Computed values

Q: What does r2SCAN meta-GGA give for LaMgNiAl [Amm2]?
A: The 400–700 nm absorption cross section per volume of a sphere in water in the small-particle limit is 15 μm²/μm³ and the 700–1350 nm absorption cross section per volume of a sphere in water in the small-particle limit is 4.7 μm²/μm³.